Simulation summary

| compound | case | method | remark | result |
|---|---|---|---|---|
| TiO2:Ca,H (rutile, 1 Ca_Ti + 2 H_i in 8 f.u.) | lowest-energy configuration found, relaxed at zero stress, space group Cm, ideal rutile axes a ≤ b, single domain, clamped, 0 K | PBEsol | the same calculation in r2SCAN+rVV10 missed its lab check; undoped rutile TiO2 comes out much too soft | mean static relative permittivity 64.1; static dielectric tensor component ε_aa 61.4; total (electronic + ionic) dielectric constant along b 78.5; static k value in the c direction 52.5 |
| bare monoclinic-phase HfO2 (-111) substrate | F atom (bonded to C, and to Hf of the surface) of intact adsorbed CF4, adsorbate coverage of 0.76 per nm² | PBEsol ΔSCF on r2SCAN+rVV10 geometries | its lab check passed, but had no case like this | binding energy E_b of the fluorine 1s level with respect to the vacuum level of the surface without adsorbates (calibrated to one measured line) 694.70 eV |
| reaction 1/2 [RhCl(PF3)2]2(g) + 1/2 SiH4(g) → Rh(s) + 2 PF3(g) + 1/2 SiCl2(g) + H2(g) | - | r2SCAN+rVV10//rev-vdW-DF2 | this method missed its lab check, putting depositions too far uphill | reaction energy without zero-point or thermal corrections 1.67 eV; reaction free energy at 200 °C with each gas at 1 bar -0.35 eV; reaction free energy at 300 °C with each gas at 1 bar -0.73 eV; reaction free energy at 400 °C with each gas at 1 bar -1.10 eV |
| the reaction Al(CH3CH(CH2)CH3)(acac)* → Al(acac)* + CH3CH(CH2)CH3* on Al/Rh-terminated RhAl(110) | acac: acetylacetonate | RPBE//rev-vdW-DF2 | this method puts whole depositions too far uphill | reaction energy with each species adsorbed separately -0.63 eV |
| HCHO on Si(100)(2×1) with a single OH and a single H on each dimer, the OH groups aligned on one side of the row | 0.85 intact molecules per nm² | rev-vdW-DF2//r2SCAN+rVV10 | not checked against measurements; at best metastable, as a reacted form is lower in r2SCAN+rVV10 | adsorption energy, negative when adsorption is favourable -0.50 eV |
| *CH3CH2CH2CH2 → *CH3CH2CH2CH + *H over Ni(111) | - | rev-vdW-DF2 | - | breaking C-H bond distance at the TS 1.60 Å; magnitude of the TS imaginary frequency with the slab atoms held fixed 874 1/cm; net Bader charge of the adsorbate at the transition state -0.33 e; zero-point energy correction to the forward activation energy -0.10 eV |
| the reaction CH3C* → CH2C* + H* on Si-terminated ZrSi2(021) (axes c < a < b) | - | optB88-vdW//rev-vdW-DF2 | not checked against measurements | reaction energy with each species adsorbed separately 0.15 eV |
| gaseous SnF(dmamp)⁻ | doublet, rearranged, anion of: (1-dimethylamino-2-methyl-2-propoxo)fluorotin | ωB97X-D3(BJ) | - | net atomic charge of tin in the Hirshfeld scheme -0.09 e; net atomic charge of fluorine in the Hirshfeld scheme -0.39 e; Hirshfeld atomic spin population of tin 0.86; Hirshfeld atomic spin population of fluorine 0.04 |
| (100) surface of β-ZrF4 | ligand transfer F* + SiCl4 → Cl* + SiFCl3, which hands Cl to a top Zr atom (originally bonded to 6 F), surface area of 1.54 nm² per cell | r2SCAN+rVV10 | the product has a lower form | change in zero-point energy from the separated reactants to the separated products 0.02 eV |
| H_i in a stack of amorphous Al2O3 between Mo(110) electrodes at 6.2 excess O per square nanometre | 6.8 Å from the electrode's outer plane at interface 1, in the amorphous Al2O3, 8.9×10¹³ per cm² | HSE06 | one site in one model | stable charge state for E_F at the electrode Fermi level -1 e; defect-to-electrode electron transfer (Bader charge analysis) -0.47; nearest-neighbor distance of the H atom, to Al 1.59 Å; hydrogen Bader charge -0.74 e |
| e + AlH2(NH2) → H + AlH(NH2)+ + 2e (dissociative ionization, gas phase) | - | B2GP-PLYP-D3(BJ)//ωB97X-D3(BJ) | not checked against measurements | thermochemical onset at 0 K 10.39 eV |
| gas-phase dissociative electron attachment e⁻ + EtOH → C2H5⁻ + OH | parent molecule: ethanol | ωB97M-V//ωB97X-D3(BJ) | not checked against measurements | thermochemical onset at 0 K 4.21 eV |